DFT (PBEsol) gives CsCl-type MgRh an elastic stiffness coefficient c$_{44}$ of 81.93 GPa, a Hill-averaged Poisson ratio of 0.291, a polycrystalline longitudinal elastic wave velocity v$_l$ of 5.437 km/s, a transverse sound velocity v$_t$ of the polycrystalline aggregate of 2.951 km/s and a θ$_D$^el of 400.5 K.